Calculated properties

| compound | space group | method | ΔHf [eV per atom] |
|---|---|---|---|
| trigonal CdAs₂O₆ | No. 162 | r2SCAN+rVV10 | -1.47 |
| orthorhombic Sn₁₅Cu₄₈Ir | No. 42 | r2SCAN meta-GGA | 0.04 |
| tetragonal Ru₂ZrY | No. 123 | DFT (PBEsol) | -0.47 |
| cubic Cr₄GaSe₈ | No. 216 | r2SCAN meta-GGA | -0.78 |
| tetragonal WNa₆N₄ | No. 137 | r2SCAN meta-GGA | -0.44 |
| orthorhombic NiTaRb₂Se₄ | No. 70 | r2SCANh | -1.17 |
| monoclinic Cd₇Na₆S₁₀ | No. 8 | r2SCAN+rVV10 | -0.99 |
| orthorhombic Fe₄Ba₄O₁₁ | No. 38 | r2SCAN meta-GGA | -2.26 |
| cubic AlCuZr₂ | No. 225 | r2SCAN meta-GGA | -0.28 |
| cubic SrGeO₃ | No. 221 | r2SCAN meta-GGA | -2.44 |
| orthorhombic AlPt₂Ba | No. 59 | r2SCAN meta-GGA | -0.99 |
| rhombohedral GaBiTe₂ | No. 160 | r2SCAN+rVV10 | -0.15 |
| monoclinic ZrTl₂Te₃ | No. 11 | r2SCAN meta-GGA | -0.74 |
| orthorhombic ZnNi₂Gd₂ | No. 71 | r2SCAN meta-GGA | -0.38 |
| tetragonal AlGaAg₂Te₄ | No. 82 | HSE06 hybrid DFT | -0.45 |
| monoclinic Sr₃Li₄Si₂N₆ | No. 12 | r2SCAN+rVV10 | -1.12 |